DFT results

crystal  system  theory  remark  quadrupole coupling C_Q of ⁶⁷Zn [MHz]
a-InGaZnO4 at a low density of 5.24 g/cm³  Zn atom (bonded to 5 O; to 4 O without the defect; 3.97 Å from the defect) at an O vacancy holding one H (charge -1; as H on metal; the missing O was bonded to 1 In, 2 Ga and 1 Zn; nearest metals Zn at 1.6 Å, In at 2.0 Å, Ga at 2.3 Å, In at 3.2 Å and Ga at 3.4 Å)  LAK on r2SCAN geometries  such values missed their lab check; a learned potential made the glass; it may ionize in a larger cell; metals trap two of the electrons, and in HSE06 such forms are almost never as stable as charge +1  15.5